Computed values

Ni(tmeda)Cl2 adsorbed on Ni/Si-terminated NiSi(010) (axes b < a < c), tmeda: tetramethylethylenediamine
functional: RPBE//rev-vdW-DF2
remark: the same calculation in rev-vdW-DF2 missed its lab check on binding energies; may be bound too weakly, as this method favours another spin; some starts fell apart, so it may be short-lived
ΔG of adsorption at 200 °C and a pressure of 10 Pa, harmonic adsorbate model: 0.28 eV
ΔG of adsorption at 300 °C and a pressure of 10 Pa, harmonic adsorbate model: 0.56 eV
ΔG of adsorption at 400 °C and a pressure of 10 Pa, harmonic adsorbate model: 0.84 eV